r²SCAN run on orthorhombic intermetallic Ir₃Ni (space group Pmmm), neutral nickel antisite on the iridium site (next to 10 Ir and 2 Ni), 32-atom cell, Ir-rich finished: ΔEf = 0.3 eV
WC run on Y3Cu2In3 (space group P31m), neutral In-on-Cu antisite, 24-atom cell, from the pure elements (remark: doubtful: it includes the strain energy of another functional's geometry) finished: ΔEf = -0.1 eV
HSE06 run on tetragonal intermetallic Mg₅RhAg (space group P4/mmm), neutral rhodium vacancy, 28-atom cell, from the pure elements (remark: doubtful: it includes the strain energy of another functional's geometry) finished: ΔEf = 2.2 eV
HSE06 run on Bi2Sb2Se3Te3, neutral Sb-on-Te antisite (3-fold site) in a sheet, 20-atom cell, from the pure elements (remark: doubtful: the cells may differ in a second way, such as a distortion that only some of them made, so their differences needn't come from the stated change) finished: ΔEf = 1.1 eV
PET-OMAD-S (machine-learned potential) run on monoclinic intermetallic Sr₂LaRh (space group Cm), neutral lanthanum interstitial, 36-atom cell, from the pure elements finished: ΔEf = 0.4 eV
PBEsol run on tetragonal CdZn₄Te₅ (cadmium zinc telluride) (space group I-4), neutral zinc vacancy, 30-atom cell, from the pure elements finished: ΔEf = 2.3 eV
PBEsol run on In5Ga2P5As2 (space group Imm2), neutral In vacancy (site 3 of 5), 28-atom cell, from the pure elements finished: ΔEf = 3.0 eV
BEEF-vdW run on Sr2LaMn2O7 (space group I4/mmm), neutral O vacancy (site 2 of 3), 48-atom cell, from the pure elements (remark: doubtful: it includes the strain energy of another functional's geometry) finished: ΔEf = 4.7 eV